First-principles data

DFT-r2SCAN predicts that neutral antisite manganese on the rhodium sublattice (MnRh) in cubic MnRh2Ti [Fm-3m, cubic] (32-atom supercell, elemental reference states) (remark: doubtful: it includes the strain energy of another functional's geometry) has a formation energy of 1.77 eV.

DFT-PBE predicts that the neutral lithium interstitial (Li_i) in antifluorite Na2Te (Te-rich case, periodic cell with 24 atoms) (remark: doubtful: it includes the strain energy of another functional's geometry) has a formation energy of 0.93 eV.

MACE-MPA-0 (machine-learned potential) gives a neutral Zn vacancy (site 2 of 3) in BeZn3S3Se [P3m1] (32-atom cell, from the pure elements) a formation energy of 3.21 eV.

DFT-PBE predicts that a neutral zinc-site vacancy (VZn) in tetragonal MgZnO2 [P-4m2, tetragonal] (32-atom supercell, elemental reference states) has a formation energy of 5.79 eV.

SevenNet-l3i5 (machine-learned potential) predicts that a neutral P vacancy (site 5 of 6) in In3Ga2AlP6 [P3m1] (36-atom cell, from the pure elements) has a formation energy of 1.65 eV.

DFT (LDA) predicts that a neutral Ga-on-Al antisite (site 1 of 3) in InGa2Al3N6 [P3m1] (36-atom cell, from the pure elements) (remark: doubtful: it includes the strain energy of another functional's geometry) has a formation energy of 1.74 eV.

SevenNet-0+D3(BJ) (machine-learned potential) predicts that the neutral copper interstitial (Cu_i) in monoclinic WMo2S3Se3 [Cm, monoclinic] (27-atom supercell, elemental reference states) has a formation energy of 1.03 eV.

SevenNet-0 (machine-learned potential) gives a neutral Sc vacancy (site 1 of 4) in Sc8InGaAl2N12 [P-1] (24-atom cell, from the pure elements) a formation energy of 8.02 eV.

PW91 predicts that neutral antisite phosphorus on the molybdenum sublattice (PMo) in trigonal MoP [P3m1, trigonal] (P-rich case, periodic cell with 36 atoms) (remark: doubtful: it includes the strain energy of another functional's geometry) has a formation energy of 2.27 eV.

PBEsol+D3 predicts that a neutral As-on-In antisite (next to 1 As and 3 Sb) in In3Ga2As3Sb2 [Cm] (30-atom cell, from the pure elements) (remark: doubtful: it includes the strain energy of another functional's geometry) has a formation energy of 1.11 eV.

DFT-PBE gives neutral antisite molybdenum on the ruthenium sublattice (MoRu) in hexagonal MoRu [P-6m2, hexagonal] (Mo-rich case, periodic cell with 36 atoms) a formation energy of 0.96 eV.

DFT-PBEsol gives a neutral nitrogen-site vacancy (VN) (site 1 of 6) in trigonal InGaN2 [P3m1, trigonal] (36-atom supercell, elemental reference states) a formation energy of 1.29 eV.

DFT-PBE gives a neutral scandium-site vacancy (VSc) (site 3 of 3) in monoclinic YSc3InN5 [Cm, monoclinic] (30-atom supercell, elemental reference states) (remark: doubtful: it includes the strain energy of another functional's geometry) a formation energy of 8.97 eV.

DFT-PBEsol predicts that a neutral aluminum-site vacancy (VAl) (4-fold site) in rhombohedral PtCuAl4 [R-3m, rhombohedral] (24-atom supercell, elemental reference states) (remark: doubtful: a label or description may not fit the structure that was computed) has a formation energy of 2.19 eV.

PET-OMat-S (machine-learned potential) predicts that a neutral Mg vacancy in CaMgAsBr [Pmm2] (32-atom cell, from the pure elements) has a formation energy of 2.62 eV.

DFT-PBEsol gives the neutral carbon interstitial (C_i) in tetragonal Ti3NbN4 [P4/mmm, tetragonal] (32-atom supercell, elemental reference states) (remark: doubtful: it includes the strain energy of another functional's geometry) a formation energy of 5.01 eV.